Calculated properties

## tetragonal CaSiP2 in I-42d
DFT-r2SCAN results
calculated density: 2.49 g/cm3

## tetragonal Fe3Ni in P4/mmm
DFT-r2SCAN results
remark: elastically unstable
calculated density: 8.10 g/cm3

## monoclinic MoSb2S in C2/m
DFT-r2SCAN results
calculated density: 6.32 g/cm3

## tetragonal Ag2CdGeO4 in I-4
DFT-r2SCAN results
calculated density: 6.93 g/cm3

## Ho2Co12P7 in P-6
DFT-r2SCAN results
calculated density: 8.46 g/cm3

## orthorhombic FeIr6Ga5 in Immm
DFT-r2SCAN results
calculated density: 15.7 g/cm3

## ZrPdAuGa in F-43m
DFT-r2SCAN results
remark: elastically unstable
calculated density: 11.2 g/cm3

## trigonal Ta3Se4S2 in P3m1
r2SCAN+rVV10 results
calculated density: 7.73 g/cm3